| Formula | Symmetry | System | Functional | Volume [Å³ per atom] |
|---|---|---|---|---|
| strontium mononitride (SrN) | P-62m | spin polarization neglected | r2SCAN+rVV10 | 17.2 |
| Fe2InO4 | P1 | - | r2SCAN+U | 12.1 |
| lutetium oxysulfide (Lu2O2S) | P-3m1 | - | DFT-PBE | 15.7 |
| Ba2MnUO6 | Fm-3m | - | DFT-r2SCAN | 15.1 |